{"formula": "Na(ClO2)F2", "sg": "Cmcm, No. 63", "xc": "DFT-HSE06", "computed least direct gap [eV]": 4.98, "computed band gap with spin-orbit coupling [eV]": 4.98}
{"formula": "La3Pd6Ag2", "sg": "Im-3m, No. 229", "xc": "DFT-r2SCAN", "interband ε2 (0.5 eV)": 34, "interband ε2 (0.75 eV)": 44, "interband ε2 (1 eV)": 39, "interband ε2 (1.25 eV)": 24, "interband ε2 (1.5 eV)": 23, "interband ε2 (2 eV)": 21}
{"formula": "Rb3NaPb2F9", "sg": "P-3m1, No. 164", "xc": "DFT-r2SCAN", "states at the Fermi level [per eV per atom]": 0.23}
{"formula": "LaPdPt4", "sg": "P-6m2, No. 187", "xc": "DFT-r2SCAN", "quadrupole coupling size (Pd) [MHz]": 120, "highest NQR line (Pd) [MHz]": 36.1}
{"formula": "SbN2F5", "sg": "Immm, No. 71", "xc": "r²SCAN+rVV10 shifted to the HSE06 gap", "onset of direct absorption at 1 per μm [eV]": 6.89, "computed onset above band gap [eV]": 0.38, "onset of direct absorption at 10 per μm [eV]": 7.56, "direct absorption at 589 nm [per μm]": 0.00, "efficiency of an ideal solar cell 0.5 μm thick by direct absorption [%]": 0.0}
{"formula": "In4GeSb2Po", "sg": "I-42m, No. 121", "xc": "DFT-HSE06", "computed band gap [eV]": 0.0}
{"formula": "L1₀-ordered AgAu", "xc": "DFT-r2SCAN", "shear modulus [GPa]": 29.0, "Young's modulus [GPa]": 81.0, "Poisson ratio": 0.39, "density [g/cm³]": 14.6, "hydrostatic bulk modulus [GPa]": 128, "universal anisotropy index": 0.89}
{"formula": "Rb2AsP2", "sg": "Fmmm", "xc": "r²SCAN+rVV10", "hole mass (along b) [m_e]": 0.48, "hole mass (along a) [m_e]": 0.99, "hole mass (along c) [m_e]": 1.4}